| Compound | Symmetry | Case | Method | Remark | Result |
|---|---|---|---|---|---|
| InCr2S4 | I4_1/amd | Mo substitutional on Cr, 1-in-8 replacement | PBEsol+DMFT | - | largest lasting moment of a d shell in the paramagnet 3.307 μB; largest instantaneous moment of a d shell 3.520 μB |
| Sn3Se2S4 | - | free-standing 2D crystal | HSE03 | - | calculated band gap 1.9 eV |
| Pd3Ti3Si2Ge | P-6 | - | DFT (r2SCAN) | - | density 7.266 g/cm³; mean distance to the nearest neighbour 2.521 Å; lattice constant a 6.488 Å; lattice constant c 3.709 Å; mean distance from Ge to its 9 nearest neighbours 2.641 Å; mean distance from Si to its 9 nearest neighbours 2.571 Å |
| Hf3Y4O12 | P-1 | - | r2SCAN-L | doubtful: it includes the strain energy of another functional's geometry | energy of formation -3.8 eV/atom |